Simulation summary

1. AlCuMgLi (F-43m): RPA on RPBE's orbitals, for r2SCAN's lowest face RPA surface energy 1.06 J/m2
2. HfNb2C2 (R-3m): RPA on RPBE's orbitals, for r2SCAN+rVV10's lowest face RPA surface energy 2.46 J/m2
3. Be<sub>2</sub>PN<sub>3</sub> (Cmc2<sub>1</sub>): RPA on RPBE's orbitals, for r2SCAN's lowest face RPA surface energy 1.76 J/m2
4. Zr<sub>2</sub>ScSb (Cmcm): RPA on RPBE's orbitals, for r2SCAN's lowest face RPA surface energy 1.02 J/m2
5. CsCl-type CdLu (Pm-3m): RPA on RPBE's orbitals, for r2SCAN's lowest face RPA surface energy 1.20 J/m2
6. rutile-type silica: RPA on RPBE's orbitals, for r2SCAN's lowest face RPA surface energy 1.37 J/m2
7. CuPd<sub>3</sub>Er<sub>4</sub> (Pmm2): RPA on RPBE's orbitals, for r2SCAN's lowest face RPA surface energy 1.26 J/m2
8. ordered Hf<sub>0.75</sub>Zr<sub>0.25</sub>C (Pm-3m): RPA on RPBE's orbitals, for r2SCAN+rVV10's lowest face RPA surface energy 2.09 J/m2
9. ScRuAl (P4/nmm): RPA on RPBE's orbitals, for r2SCAN's lowest face RPA surface energy 1.00 J/m2
10. MgTi3N4 (Pm-3m): RPA on RPBE's orbitals, for r2SCAN+rVV10's lowest face RPA surface energy 1.51 J/m2
11. Zn<sub>2</sub>Cu<sub>4</sub>Th (I4/mmm): RPA on RPBE's orbitals, for r2SCAN's lowest face RPA surface energy 1.63 J/m2
12. Ni<sub>2</sub>Ta (I4/mmm): RPA on RPBE's orbitals, for r2SCAN's lowest face RPA surface energy 2.56 J/m2
13. Zr<sub>3</sub>Te<sub>2</sub> (I4/mmm): RPA on RPBE's orbitals, for rev-vdW-DF2's lowest face RPA surface energy 0.20 J/m2
14. osmium monosilicide (OsSi) (Pm-3m): RPA on RPBE's orbitals, for r2SCAN's lowest face RPA surface energy 2.27 J/m2
15. gallium arsenide (GaAs): RPA on RPBE's orbitals, for r2SCAN+rVV10's lowest face RPA surface energy 0.87 J/m2
16. Al<sub>2</sub>Ru (I4/mmm): RPA on RPBE's orbitals, for r2SCAN's lowest face RPA surface energy 1.87 J/m2
17. HfSe (P-6m2): RPA on RPBE's orbitals, for r2SCAN's lowest face RPA surface energy 1.58 J/m2